Calculated properties

r²SCAN+rVV10 gives ScIn₂Te₄ (space group R3̄m) a density of 5.49 g/cm³, an energy above competing phases of 79 meV/atom, a cohesive energy of 3.50 eV/atom and a states at Fermi level of 0.49 per eV per atom.

r²SCAN+rVV10 predicts that ordered ZnSnSb₁.₅As₀.₅ (space group C2) has a density of 5.70 g/cm³, an energy above competing phases of 11 meV/atom and a cohesive energy of 2.83 eV/atom.

DFT (r2SCAN) gives Fe₅Ir₇ (space group Cmmm) a density of 16.79 g/cm³, an energy above competing phases of 111 meV/atom, a cohesive energy of 6.14 eV/atom and a states at Fermi level of 0.71 per eV per atom.

r²SCAN+rVV10 predicts that B1 ScN has a density of 4.33 g/cm³, an energy above competing phases of -289 meV/atom and a cohesive energy of 6.76 eV/atom. As measured, it has a density of 4.21 g/cm³ (cubic, theoretical (fully dense) density) and a cohesive energy of 6.7 eV per atom (rock-salt).

DFT (r2SCAN) predicts that ErO(NO₃) (space group Aem2) has a density of 5.44 g/cm³ and an energy above competing phases of 21 meV/atom.

r²SCAN+rVV10 predicts that Sc3HfO (space group P4/mmm) has a density of 5.93 g/cm³, an energy above competing phases of 131 meV/atom, a cohesive energy of 5.62 eV/atom and a states at Fermi level of 0.84 per eV per atom.

DFT (r2SCAN) gives Zr4GeSi3 (space group P21/m) a density of 6.04 g/cm³, an energy above competing phases of 5 meV/atom, a cohesive energy of 6.03 eV/atom and a states at Fermi level of 0.20 per eV per atom.

r²SCAN+rVV10 predicts that RbSnTe3 (space group P-1) has a density of 4.87 g/cm³, an energy above competing phases of 37 meV/atom and a cohesive energy of 2.91 eV/atom.

DFT (r2SCAN) gives SiS (space group Pnma) a density of 2.50 g/cm³, an energy above competing phases of 481 meV/atom and a cohesive energy of 3.90 eV/atom. As measured, SiS (phase not stated) has a density of 1.853 g/cm³ (288 K).

DFT (r2SCAN) gives RhZn7 (space group Fm-3m) a density of 8.49 g/cm³, an energy above competing phases of 45 meV/atom, a cohesive energy of 2.15 eV/atom and a states at Fermi level of 0.31 per eV per atom.

r²SCAN+rVV10 predicts that AlGe2Bi (space group Cc) has a density of 5.81 g/cm³, an energy above competing phases of 88 meV/atom, a cohesive energy of 3.52 eV/atom and a states at Fermi level of 0.01 per eV per atom.

DFT (r2SCAN) predicts that Mn₄RuAl₅ (space group Pmmm) has a density of 5.54 g/cm³, an energy above competing phases of 43 meV/atom, a cohesive energy of 4.10 eV/atom and a states at Fermi level of 0.34 per eV per atom.

DFT (r2SCAN) gives TcCo (space group P4/mmm) a density of 10.52 g/cm³, an energy above competing phases of 160 meV/atom and a states at Fermi level of 1.00 per eV per atom.

DFT-PBEsol gives MnP-type MoAs (space group Pnma) a density of 8.95 g/cm³, an energy above competing phases of 35 meV/atom and a states at Fermi level of 0.55 per eV per atom.

DFT (r2SCAN) gives CoAl₄ (space group Cmmm) a density of 3.71 g/cm³, an energy above competing phases of 72 meV/atom, a cohesive energy of 4.05 eV/atom and a states at Fermi level of 0.20 per eV per atom.

DFT (r2SCAN) predicts that Zr₂TlC MAX phase has a density of 8.93 g/cm³, an energy above competing phases of -63 meV/atom, a cohesive energy of 6.02 eV/atom and a states at Fermi level of 0.28 per eV per atom. In experiments on it, the density is 9.17 g/cm³ (M2AX (211 MAX phase), theoretical density from lattice parameters).